DFT results

compound & case & functional & remark & principal ⁹¹Zr hyperfine value (smallest in size) [MHz] & principal ⁹¹Zr hyperfine value (middle in size) [MHz] & principal ⁹¹Zr hyperfine value (largest in size) [MHz] \\
\hline
m-ZrO$_{2}$ & aluminum at the zirconium position next to a hydrogen interstitial (Al$_{\mathrm{Zr}}$–H$_{\mathrm{i}}$), charge -1, spin 1/2, about C1 symmetry, nucleus: Zr with 7 O at 2.03 to 2.31 Å, 3.92 Å from the atom with the most spin & DFT-HSE06 & hardly checked against measurements for such a metal; this charge is never the stable one; much of the isotropic part may be the PAW potential's error; the isotropic part is numerically unsure by about 3 MHz; the orbital term is left out, and may be large; the isotropic part lacks core polarization & 4.78 & 5.77 & 7.94 \\